ordered Mg0.2Zn0.8S0.6Te0.4 (Imm2), in the unit cell of CdZn4S3Te2
functional: TPSS
computed band gap: 1.11 eV

Mg5CdHfO8 (Immm)
functional: HSE06 hybrid DFT
computed band gap: 4.90 eV

ordered Sr0.5Ca0.5Au (Fm-3m)
functional: DFT-LDA
cell volume per atom: 23.7 Å3/atom

Be1 Cd3 Se1 Te3 (Amm2)
functional: r2SCAN meta-GGA
electron band mass: 0.12 mₑ

In2 La3 Zn1 (P4/mmm), (001) in-plane biaxial strain of +2.25%
functional: r2SCAN meta-GGA
near-Fermi-level density of states (DOS, window half-width ≈ 0.2 eV): 0.838 states/eV per atom
E(ε) − E(0): 5.228 meV atom⁻¹
mean in-plane stress σ∥ (positive = tensile): 1.225 GPa

In2 N4 Sn1 Zn1 (Pm)
functional: RPA@r2SCAN
ΔEf: -0.02 eV atom⁻¹

C54-titanium disilicide, (100) in-plane biaxial strain of -1.6%
functional: HSEsol
computed band gap: 0.00 eV
experiment: unstrained TiSi2 (face-centred orthorhombic, Fddd): band gap 0 eV (a metal, no gap)

Cu1 Pt2 Sc1 (I4/mmm)
functional: rev-vdW-DF2
near-Fermi-level density of states (DOS, window half-width ≈ 0.2 eV): 0.346 states/eV per atom
⟨vF⟩: 6.185 10⁵ m/s

SrNiZnAl2 (I4mm)
functional: HSE06 hybrid DFT
ΔEf: -0.31 eV atom⁻¹

Br1 Cl1 N1 (P-1), biaxially strained by +2.4% in the (100) plane, cell otherwise fixed
functional: HSE06+D3
average nearest-neighbor distance ⟨dNN⟩: 1.951 Å
shortest Cl–X distance (X in the first shell): 2.375 Å
maximum first-shell bond length around chlorine: 2.375 Å

Al1 Br3 Cl3 Rb1 (P1)
functional: DFT-LDA
remark: doubtful: it includes the strain energy of another functional's geometry
ΔEf: -1.40 eV atom⁻¹

Hg2 Pb1 Te4 Zn1 (R3m)
functional: WC
directional harmonic mean hole mass ⟨1/mh*⟩⁻¹: 0.442 mₑ

Be2 Hg2 S5 Zn1 (I-4m2)
functional: r2SCAN meta-GGA
lowest q = 0 optical phonon frequency ν_opt (minus sign if imaginary): 20.14 1/cm
orientationally averaged electronic relative permittivity εr,∞: 6.503
n∞ (orientational average): 2.550

Al2 Hf1 Pt4 Y1 (P-6m2)
functional: DFT (PBEsol)
near-Fermi-level density of states (DOS, window half-width ≈ 0.2 eV): 0.550 states/eV per atom
Hill shear modulus: 58.38 GPa
Young's modulus (Voigt–Reuss–Hill average): 156.6 GPa
elastic stiffness c11: 253.2 GPa
elastic stiffness c12: 149.4 GPa
elastic stiffness c13: 109.8 GPa

Al3 As2 Cu1 S2 (P-4m2)
functional: TASK
computed min. direct gap: 2.127 eV

Ni2 Pt7 (P-31m)
functional: r2SCAN meta-GGA
a-axis lattice constant: 4.766 Å
c: 6.660 Å
volumetric mass density: 18.80 g/cc
average nearest-neighbor distance ⟨dNN⟩: 2.663 Å
shortest Pt–X distance (X in the first shell): 2.660 Å
maximum first-shell bond length around platinum: 2.871 Å

Mg6Ga3Si2Ge (C2), -1.6% biaxial strain in the (001) plane
functional: PET-OMAD-S (machine-learned potential)
E(ε) − E(0): 3.821 meV atom⁻¹
mean in-plane stress σ∥ (positive = tensile): -2.053 GPa

As1 B1 In1 N1 (R3m)
functional: HISS
remark: doubtful
computed band gap: 0.54 eV

C1 Mo1 O2 Ta2 (Pm)
functional: HSE06 hybrid DFT
computed band gap: 0.00 eV

CsVOBrCl3 (P1), +1% biaxial strain in the (100) plane
functional: r2SCAN+D3(BJ)
computed min. direct gap: 1.195 eV

Cu1 Mo2 Nb1 Ru2 (P4mm)
functional: r2SCAN meta-GGA
remark: doubtful
Drude ħω_p (c-axis component): 4.801 eV
product of resistivity and electron mean free path along the c direction: 14.65 10⁻¹⁶ Ω m²

Br4 Cs2 Pb1 (C2/m), biaxially strained by +2% in the (010) plane, cell otherwise fixed
functional: r2SCAN meta-GGA
average nearest-neighbor distance ⟨dNN⟩: 3.252 Å
shortest Pb–X distance (X in the first shell): 3.052 Å
maximum first-shell bond length around lead: 3.083 Å

Ge2 Mo1 Ta1 V2 (P4mm)
functional: WC
near-Fermi-level density of states (DOS, window half-width ≈ 0.2 eV): 0.763 states/eV per atom

CaLaPdZn2 (C2)
functional: r2SCAN meta-GGA
near-Fermi-level density of states (DOS, window half-width ≈ 0.4 eV): 0.589 states/eV per atom
Γ-point frequency of the computational cell's topmost phonon branch: 226.9 1/cm
mixing energy relative to Ca2PdZn2 and La2PdZn2 in the Immm structure: 13.12 meV atom⁻¹

hexagonal tungsten mononitride (P-6m2), sheared by +5.4% between the [1-100] and [11-20] axes
functional: optB86b-vdW
remark: without LO-TO splitting
highest phonon wavenumber at q = 0 (without LO–TO splitting): 485 1/cm

Cu1 In1 Ni1 Pd1 (P-1)
functional: HSE06 hybrid DFT
computed band gap: 0.00 eV

NaInO2 (sodium indate) (P6_3/mmc), in the unit cell of NaYO2
functional: HSE06 hybrid DFT
computed band gap: 2.81 eV
experiment: unstrained NaInO2 (layered structure): band gap 3.9 eV

As1 S3 Sc4 (I4/mmm)
functional: DFT-LDA
cell volume per atom: 17.2 Å3/atom

fct CoPt, [001] axis strained uniaxially by +1%
functional: MEAM (force field)
remark: without LO-TO splitting
highest phonon wavenumber at q = 0 (without LO–TO splitting): 218 1/cm

C2 Ga2 Mo3 V1 (P3m1)
functional: DFT (PBEsol)
near-Fermi-level density of states (DOS, window half-width ≈ 0.2 eV): 0.662 states/eV per atom
Hill shear modulus: 109.9 GPa
Young's modulus (Voigt–Reuss–Hill average): 278.2 GPa
elastic stiffness c11: 313.5 GPa
elastic stiffness c12: 93.60 GPa
elastic stiffness c13: 166.8 GPa

Mg1 Sc2 Zr1 (Pmm2)
functional: DFT-LDA
cell volume per atom: 21.8 Å3/atom

Al3 As2 N1 (I-4m2), +1.5% [110] uniaxial strain, lateral dimensions fixed
functional: M06-SX
computed min. direct gap: 1.196 eV